DFT results

Within rev-vdW-DF2, a fully strained (unrelaxed in-plane) epitaxial Zr layer on Ti(0001) (remark: the same calculation in r2SCAN+rVV10 missed its lab check on wetting; the slab's magnetism may be an artefact; a layer relaxed to another structure in this method) is found to have an energy change per atom on transferring metal from its unstrained bulk to monolayer 1 (negative when it wets) of 0.09 eV, an energy cost per atom of growing monolayer 2 from strain-free bulk metal of 0.15 eV, a change in surface energy on adding the first monolayer, relative to the bulk metal of 0.19 J/m^2, an E$_b$ per atom at 1 ML vs. free atoms (positive = bound) of 6.27 eV and an energy per film atom to move the first monolayer from on top of the substrate to just below its top layer of 0.26 eV.
Within r2SCAN+rVV10, a coherent epitaxial Nb layer on the clean WC(0001) surface with W as the outermost substrate layer (remark: this method missed its lab check on wetting) is found to have an energy change per atom on transferring metal from its unstrained bulk to monolayer 1 (negative when it wets) of -0.10 eV, an energy cost per atom of growing monolayer 2 from strain-free bulk metal of 0.09 eV, an energy cost per atom of growing monolayer 3 from strain-free bulk metal of 0.08 eV, a change in surface energy on adding the first monolayer, relative to the bulk metal of -0.21 J/m^2 and an E$_b$ per atom at 1 ML vs. free atoms (positive = bound) of 6.86 eV.
Within GGA-PBEsol, a fully strained (unrelaxed in-plane) epitaxial Os layer on Pd(100) (remark: the same calculation in r2SCAN+rVV10 missed its lab check on wetting) is found to have an energy change per atom on transferring metal from its unstrained bulk to monolayer 1 (negative when it wets) of 1.49 eV, an energy cost per atom of growing monolayer 2 from strain-free bulk metal of -0.26 eV, an energy cost per atom of growing monolayer 3 from strain-free bulk metal of 0.40 eV, a change in surface energy on adding the first monolayer, relative to the bulk metal of 3.18 J/m^2, an E$_b$ per atom at 1 ML vs. free atoms (positive = bound) of 7.97 eV and an energy per film atom to move the first monolayer from on top of the substrate to just below its top layer of -1.04 eV.
a coherent epitaxial Mo layer on the clean TiN(111) surface with Ti as the outermost substrate layer was studied in rev-vdW-DF2 (remark: the same calculation in r2SCAN+rVV10 missed its lab check on wetting; the slab's magnetism may be an artefact), where its energy change per atom on transferring metal from its unstrained bulk to monolayer 1 (negative when it wets) equals 0.61 eV, its energy cost per atom of growing monolayer 2 from strain-free bulk metal equals -0.02 eV, its energy cost per atom of growing monolayer 3 from strain-free bulk metal equals 0.45 eV, its change in surface energy on adding the first monolayer, relative to the bulk metal equals 1.26 J/m^2 and its E$_b$ per atom at 1 ML vs. free atoms (positive = bound) equals 6.15 eV.
a fully strained (unrelaxed in-plane) epitaxial Rh layer on Cu(100) was studied in r2SCAN+rVV10 (remark: this method missed its lab check on wetting; a stack has a lower form in a 2×2 cell), where its energy change per atom on transferring metal from its unstrained bulk to monolayer 1 (negative when it wets) equals 0.45 eV, its energy cost per atom of growing monolayer 2 from strain-free bulk metal equals 0.31 eV, its change in surface energy on adding the first monolayer, relative to the bulk metal equals 1.13 J/m^2, its E$_b$ per atom at 1 ML vs. free atoms (positive = bound) equals 5.34 eV and its energy per film atom to move the first monolayer from on top of the substrate to just below its top layer equals -0.12 eV.
a fully strained (unrelaxed in-plane) epitaxial Ru layer on Zn(0001) was studied in GGA-PBEsol (remark: the same calculation in r2SCAN+rVV10 missed its lab check on wetting), where its energy change per atom on transferring metal from its unstrained bulk to monolayer 1 (negative when it wets) equals 1.14 eV, its energy cost per atom of growing monolayer 2 from strain-free bulk metal equals 0.04 eV, its energy cost per atom of growing monolayer 3 from strain-free bulk metal equals -0.02 eV, its change in surface energy on adding the first monolayer, relative to the bulk metal equals 3.14 J/m^2, its E$_b$ per atom at 1 ML vs. free atoms (positive = bound) equals 6.62 eV and its energy per film atom to move the first monolayer from on top of the substrate to just below its top layer equals -0.73 eV.
a fully strained (unrelaxed in-plane) epitaxial W layer on Ta(110) was studied in GGA-PBEsol (remark: the same calculation in r2SCAN+rVV10 missed its lab check on wetting), where its energy change per atom on transferring metal from its unstrained bulk to monolayer 1 (negative when it wets) equals 0.37 eV, its energy cost per atom of growing monolayer 2 from strain-free bulk metal equals 0.07 eV, its energy cost per atom of growing monolayer 3 from strain-free bulk metal equals 0.08 eV, its change in surface energy on adding the first monolayer, relative to the bulk metal equals 0.78 J/m^2, its E$_b$ per atom at 1 ML vs. free atoms (positive = bound) equals 8.77 eV and its energy per film atom to move the first monolayer from on top of the substrate to just below its top layer equals -0.40 eV.
a fully strained (unrelaxed in-plane) epitaxial Os layer on Ti(0001) was studied in r2SCAN+rVV10 (remark: this method missed its lab check on wetting; the slab's magnetism may be an artefact; includes a change of the substrate itself), where its energy change per atom on transferring metal from its unstrained bulk to monolayer 1 (negative when it wets) equals 0.05 eV, its energy cost per atom of growing monolayer 2 from strain-free bulk metal equals 1.08 eV, its change in surface energy on adding the first monolayer, relative to the bulk metal equals 0.11 J/m^2, its E$_b$ per atom at 1 ML vs. free atoms (positive = bound) equals 8.51 eV and its energy per film atom to move the first monolayer from on top of the substrate to just below its top layer equals -0.42 eV.
a fully strained (unrelaxed in-plane) epitaxial Pd layer on Cu(110) was studied in r2SCAN+rVV10 (remark: this method missed its lab check on wetting; this method wrongly makes the bulk metal magnetic), where its energy change per atom on transferring metal from its unstrained bulk to monolayer 1 (negative when it wets) equals -0.13 eV, its energy cost per atom of growing monolayer 2 from strain-free bulk metal equals 0.22 eV, its energy cost per atom of growing monolayer 3 from strain-free bulk metal equals 0.19 eV and its change in surface energy on adding the first monolayer, relative to the bulk metal equals -0.24 J/m^2.
a fully strained (unrelaxed in-plane) epitaxial Ir layer on Co(0001) was studied in GGA-PBEsol (remark: the same calculation in r2SCAN+rVV10 missed its lab check on wetting), where its energy change per atom on transferring metal from its unstrained bulk to monolayer 1 (negative when it wets) equals 0.46 eV, its energy cost per atom of growing monolayer 2 from strain-free bulk metal equals 1.03 eV, its energy cost per atom of growing monolayer 3 from strain-free bulk metal equals 0.90 eV, its change in surface energy on adding the first monolayer, relative to the bulk metal equals 1.40 J/m^2, its E$_b$ per atom at 1 ML vs. free atoms (positive = bound) equals 7.92 eV and its energy per film atom to move the first monolayer from on top of the substrate to just below its top layer equals 0.38 eV.
Within RPBE, a fully strained (unrelaxed in-plane) epitaxial Zn layer on Rh(111) (remark: the same calculation in r2SCAN+rVV10 missed its lab check on wetting) is found to have an energy change per atom on transferring metal from its unstrained bulk to monolayer 1 (negative when it wets) of -0.75 eV, an energy cost per atom of growing monolayer 2 from strain-free bulk metal of -0.10 eV, an energy cost per atom of growing monolayer 3 from strain-free bulk metal of -0.03 eV, a change in surface energy on adding the first monolayer, relative to the bulk metal of -1.86 J/m^2, an E$_b$ per atom at 1 ML vs. free atoms (positive = bound) of 1.49 eV and an energy per film atom to move the first monolayer from on top of the substrate to just below its top layer of 0.18 eV.
a fully strained (unrelaxed in-plane) epitaxial Nb layer on Ru(0001) was studied in RPBE (remark: the same calculation in r2SCAN+rVV10 missed its lab check on wetting), where its energy change per atom on transferring metal from its unstrained bulk to monolayer 1 (negative when it wets) equals 0.17 eV, its energy cost per atom of growing monolayer 2 from strain-free bulk metal equals 0.28 eV, its energy cost per atom of growing monolayer 3 from strain-free bulk metal equals 0.38 eV, its change in surface energy on adding the first monolayer, relative to the bulk metal equals 0.42 J/m^2, its E$_b$ per atom at 1 ML vs. free atoms (positive = bound) equals 6.22 eV and its energy per film atom to move the first monolayer from on top of the substrate to just below its top layer equals -0.08 eV.
a fully strained (unrelaxed in-plane) epitaxial Cu layer on Al(100) was studied in rev-vdW-DF2 (remark: the same calculation in r2SCAN+rVV10 missed its lab check on wetting), where its energy change per atom on transferring metal from its unstrained bulk to monolayer 1 (negative when it wets) equals 0.09 eV, its energy cost per atom of growing monolayer 2 from strain-free bulk metal equals 0.13 eV, its energy cost per atom of growing monolayer 3 from strain-free bulk metal equals 0.03 eV, its change in surface energy on adding the first monolayer, relative to the bulk metal equals 0.17 J/m^2, its E$_b$ per atom at 1 ML vs. free atoms (positive = bound) equals 3.51 eV and its energy per film atom to move the first monolayer from on top of the substrate to just below its top layer equals -0.35 eV.
a fully strained (unrelaxed in-plane) epitaxial Pd layer on Ag(111) was studied in r2SCAN+rVV10 (remark: this method missed its lab check on wetting; this method wrongly makes the bulk metal magnetic), where its energy change per atom on transferring metal from its unstrained bulk to monolayer 1 (negative when it wets) equals 0.18 eV, its energy cost per atom of growing monolayer 2 from strain-free bulk metal equals 0.19 eV, its energy cost per atom of growing monolayer 3 from strain-free bulk metal equals 0.02 eV and its change in surface energy on adding the first monolayer, relative to the bulk metal equals 0.40 J/m^2.
a fully strained (unrelaxed in-plane) epitaxial Fe layer on Ir(110) was studied in GGA-PBEsol (remark: the same calculation in r2SCAN+rVV10 missed its lab check on wetting), where its energy change per atom on transferring metal from its unstrained bulk to monolayer 1 (negative when it wets) equals -0.50 eV, its energy cost per atom of growing monolayer 2 from strain-free bulk metal equals 0.39 eV, its energy cost per atom of growing monolayer 3 from strain-free bulk metal equals 0.01 eV, its change in surface energy on adding the first monolayer, relative to the bulk metal equals -0.77 J/m^2, its E$_b$ per atom at 1 ML vs. free atoms (positive = bound) equals 6.15 eV and its energy per film atom to move the first monolayer from on top of the substrate to just below its top layer equals 0.48 eV.
Within r2SCAN+rVV10, pseudomorphic Ag on Al(100) (remark: this method missed its lab check on wetting) is found to have an energy change per atom on transferring metal from its unstrained bulk to monolayer 1 (negative when it wets) of -0.03 eV, an energy cost per atom of growing monolayer 2 from strain-free bulk metal of 0.07 eV, an energy cost per atom of growing monolayer 3 from strain-free bulk metal of -0.02 eV, a change in surface energy on adding the first monolayer, relative to the bulk metal of -0.06 J/m^2, an E$_b$ per atom at 1 ML vs. free atoms (positive = bound) of 3.20 eV and an energy per film atom to move the first monolayer from on top of the substrate to just below its top layer of 0.14 eV.
Within r2SCAN+rVV10, the coherent Zn/MgO(100) film-substrate system, with Zn strained to the bare substrate (remark: this method missed its lab check on wetting) is found to have an energy change per atom on transferring metal from its unstrained bulk to monolayer 1 (negative when it wets) of 0.80 eV, an energy cost per atom of growing monolayer 2 from strain-free bulk metal of 0.13 eV, an energy cost per atom of growing monolayer 3 from strain-free bulk metal of 0.11 eV, a change in surface energy on adding the first monolayer, relative to the bulk metal of 1.46 J/m^2 and an E$_b$ per atom at 1 ML vs. free atoms (positive = bound) of 0.88 eV.
a fully strained (unrelaxed in-plane) epitaxial Ru layer on Ag(111) was studied in rev-vdW-DF2 (remark: the same calculation in r2SCAN+rVV10 missed its lab check on wetting), where its energy change per atom on transferring metal from its unstrained bulk to monolayer 1 (negative when it wets) equals 1.89 eV, its energy cost per atom of growing monolayer 2 from strain-free bulk metal equals -0.24 eV, its energy cost per atom of growing monolayer 3 from strain-free bulk metal equals 0.23 eV, its change in surface energy on adding the first monolayer, relative to the bulk metal equals 4.15 J/m^2, its E$_b$ per atom at 1 ML vs. free atoms (positive = bound) equals 5.27 eV and its energy per film atom to move the first monolayer from on top of the substrate to just below its top layer equals -0.47 eV.
Within GGA-PBEsol, a fully strained (unrelaxed in-plane) epitaxial Al layer on Pt(111) (remark: the same calculation in r2SCAN+rVV10 missed its lab check on wetting) is found to have an energy change per atom on transferring metal from its unstrained bulk to monolayer 1 (negative when it wets) of -1.12 eV, an energy cost per atom of growing monolayer 2 from strain-free bulk metal of -0.17 eV, an energy cost per atom of growing monolayer 3 from strain-free bulk metal of 0.06 eV, a change in surface energy on adding the first monolayer, relative to the bulk metal of -2.69 J/m^2, an E$_b$ per atom at 1 ML vs. free atoms (positive = bound) of 4.93 eV and an energy per film atom to move the first monolayer from on top of the substrate to just below its top layer of -1.07 eV.
a fully strained (unrelaxed in-plane) epitaxial Zn layer on Os(0001) was studied in GGA-PBEsol (remark: the same calculation in r2SCAN+rVV10 missed its lab check on wetting), where its energy change per atom on transferring metal from its unstrained bulk to monolayer 1 (negative when it wets) equals -0.81 eV, its energy cost per atom of growing monolayer 2 from strain-free bulk metal equals -0.13 eV, its energy cost per atom of growing monolayer 3 from strain-free bulk metal equals -0.05 eV, its change in surface energy on adding the first monolayer, relative to the bulk metal equals -2.02 J/m^2, its E$_b$ per atom at 1 ML vs. free atoms (positive = bound) equals 2.39 eV and its energy per film atom to move the first monolayer from on top of the substrate to just below its top layer equals 1.29 eV.
a fully strained (unrelaxed in-plane) epitaxial V layer on Fe(110) was studied in rev-vdW-DF2 (remark: the same calculation in r2SCAN+rVV10 missed its lab check on wetting), where its energy change per atom on transferring metal from its unstrained bulk to monolayer 1 (negative when it wets) equals 0.00 eV, its energy cost per atom of growing monolayer 2 from strain-free bulk metal equals -0.12 eV, its energy cost per atom of growing monolayer 3 from strain-free bulk metal equals 0.04 eV, its change in surface energy on adding the first monolayer, relative to the bulk metal equals 0.00 J/m^2 and its energy per film atom to move the first monolayer from on top of the substrate to just below its top layer equals -0.26 eV.
a fully strained (unrelaxed in-plane) epitaxial Rh layer on Au(111) was studied in GGA-PBEsol (remark: the same calculation in r2SCAN+rVV10 missed its lab check on wetting), where its energy change per atom on transferring metal from its unstrained bulk to monolayer 1 (negative when it wets) equals 1.14 eV, its energy cost per atom of growing monolayer 2 from strain-free bulk metal equals 0.10 eV, its energy cost per atom of growing monolayer 3 from strain-free bulk metal equals 0.22 eV, its change in surface energy on adding the first monolayer, relative to the bulk metal equals 2.52 J/m^2, its E$_b$ per atom at 1 ML vs. free atoms (positive = bound) equals 5.54 eV and its energy per film atom to move the first monolayer from on top of the substrate to just below its top layer equals -0.55 eV.
pseudomorphic Ta on bare WC(0001), ending in W was studied in rev-vdW-DF2 (remark: the same calculation in r2SCAN+rVV10 missed its lab check on wetting), where its energy change per atom on transferring metal from its unstrained bulk to monolayer 1 (negative when it wets) equals -0.07 eV, its energy cost per atom of growing monolayer 2 from strain-free bulk metal equals 0.06 eV, its energy cost per atom of growing monolayer 3 from strain-free bulk metal equals 0.10 eV, its change in surface energy on adding the first monolayer, relative to the bulk metal equals -0.16 J/m^2 and its E$_b$ per atom at 1 ML vs. free atoms (positive = bound) equals 8.33 eV.
pseudomorphic W on a WSe$_2$ monolayer was studied in rev-vdW-DF2 (remark: the same calculation in r2SCAN+rVV10 missed its lab check on wetting; a form with a torn or sheared substrate is lower), where its energy change per atom on transferring metal from its unstrained bulk to monolayer 1 (negative when it wets) equals 4.48 eV, its energy cost per atom of growing monolayer 2 from strain-free bulk metal equals -1.03 eV, its change in surface energy on adding the first monolayer, relative to the bulk metal equals 7.60 J/m^2 and its E$_b$ per atom at 1 ML vs. free atoms (positive = bound) equals 4.25 eV.
Within GGA-PBEsol, pseudomorphic Re on Fe(100) (remark: the same calculation in r2SCAN+rVV10 missed its lab check on wetting) is found to have an energy change per atom on transferring metal from its unstrained bulk to monolayer 1 (negative when it wets) of 0.44 eV, an energy cost per atom of growing monolayer 2 from strain-free bulk metal of 0.22 eV, an energy cost per atom of growing monolayer 3 from strain-free bulk metal of 0.06 eV, a change in surface energy on adding the first monolayer, relative to the bulk metal of 0.92 J/m^2, an E$_b$ per atom at 1 ML vs. free atoms (positive = bound) of 8.34 eV and an energy per film atom to move the first monolayer from on top of the substrate to just below its top layer of -0.27 eV.
Within RPBE, a fully strained (unrelaxed in-plane) epitaxial Ti layer on Ir(111) (remark: the same calculation in r2SCAN+rVV10 missed its lab check on wetting) is found to have an energy change per atom on transferring metal from its unstrained bulk to monolayer 1 (negative when it wets) of -0.46 eV, an energy cost per atom of growing monolayer 2 from strain-free bulk metal of 0.06 eV, an energy cost per atom of growing monolayer 3 from strain-free bulk metal of 0.19 eV, a change in surface energy on adding the first monolayer, relative to the bulk metal of -1.13 J/m^2, an E$_b$ per atom at 1 ML vs. free atoms (positive = bound) of 5.27 eV and an energy per film atom to move the first monolayer from on top of the substrate to just below its top layer of -1.02 eV.
Within rev-vdW-DF2, a fully strained (unrelaxed in-plane) epitaxial Ni layer on Nb(110) (remark: the same calculation in r2SCAN+rVV10 missed its lab check on wetting) is found to have an energy change per atom on transferring metal from its unstrained bulk to monolayer 1 (negative when it wets) of -0.17 eV, an energy cost per atom of growing monolayer 2 from strain-free bulk metal of 0.64 eV, an energy cost per atom of growing monolayer 3 from strain-free bulk metal of 0.37 eV, a change in surface energy on adding the first monolayer, relative to the bulk metal of -0.35 J/m^2 and an energy per film atom to move the first monolayer from on top of the substrate to just below its top layer of 0.34 eV.
Within r2SCAN+rVV10, a fully strained (unrelaxed in-plane) epitaxial Al layer on W(110) (remark: this method missed its lab check on wetting) is found to have an energy change per atom on transferring metal from its unstrained bulk to monolayer 1 (negative when it wets) of -0.94 eV, an energy cost per atom of growing monolayer 2 from strain-free bulk metal of -0.19 eV, an energy cost per atom of growing monolayer 3 from strain-free bulk metal of 0.06 eV, a change in surface energy on adding the first monolayer, relative to the bulk metal of -2.14 J/m^2, an E$_b$ per atom at 1 ML vs. free atoms (positive = bound) of 4.68 eV and an energy per film atom to move the first monolayer from on top of the substrate to just below its top layer of 1.13 eV.
Within rev-vdW-DF2, a fully strained (unrelaxed in-plane) epitaxial Ti layer on Ag(110) (remark: the same calculation in r2SCAN+rVV10 missed its lab check on wetting) is found to have an energy change per atom on transferring metal from its unstrained bulk to monolayer 1 (negative when it wets) of 1.02 eV, an energy cost per atom of growing monolayer 2 from strain-free bulk metal of 0.06 eV, an energy cost per atom of growing monolayer 3 from strain-free bulk metal of -0.31 eV, a change in surface energy on adding the first monolayer, relative to the bulk metal of 1.37 J/m^2, an E$_b$ per atom at 1 ML vs. free atoms (positive = bound) of 4.36 eV and an energy per film atom to move the first monolayer from on top of the substrate to just below its top layer of -0.57 eV.
Within RPBE, pseudomorphic Ti on Ta(110) (remark: the same calculation in r2SCAN+rVV10 missed its lab check on wetting) is found to have an energy change per atom on transferring metal from its unstrained bulk to monolayer 1 (negative when it wets) of -0.23 eV, an energy cost per atom of growing monolayer 2 from strain-free bulk metal of 0.05 eV, an energy cost per atom of growing monolayer 3 from strain-free bulk metal of 0.05 eV, a change in surface energy on adding the first monolayer, relative to the bulk metal of -0.46 J/m^2, an E$_b$ per atom at 1 ML vs. free atoms (positive = bound) of 5.04 eV and an energy per film atom to move the first monolayer from on top of the substrate to just below its top layer of 0.36 eV.
a fully strained (unrelaxed in-plane) epitaxial Zn layer on Mo(110) was studied in RPBE (remark: the same calculation in r2SCAN+rVV10 missed its lab check on wetting), where its energy change per atom on transferring metal from its unstrained bulk to monolayer 1 (negative when it wets) equals -0.68 eV, its energy cost per atom of growing monolayer 2 from strain-free bulk metal equals -0.03 eV, its energy cost per atom of growing monolayer 3 from strain-free bulk metal equals 0.02 eV, its change in surface energy on adding the first monolayer, relative to the bulk metal equals -1.54 J/m^2, its E$_b$ per atom at 1 ML vs. free atoms (positive = bound) equals 1.43 eV and its energy per film atom to move the first monolayer from on top of the substrate to just below its top layer equals 1.28 eV.
pseudomorphic Pd on bare Ta-terminated theta-TaN(0001) was studied in GGA-PBEsol (remark: the same calculation in r2SCAN+rVV10 missed its lab check on wetting), where its energy change per atom on transferring metal from its unstrained bulk to monolayer 1 (negative when it wets) equals -1.26 eV, its energy cost per atom of growing monolayer 2 from strain-free bulk metal equals 0.14 eV, its energy cost per atom of growing monolayer 3 from strain-free bulk metal equals 0.24 eV, its change in surface energy on adding the first monolayer, relative to the bulk metal equals -2.71 J/m^2 and its E$_b$ per atom at 1 ML vs. free atoms (positive = bound) equals 5.70 eV.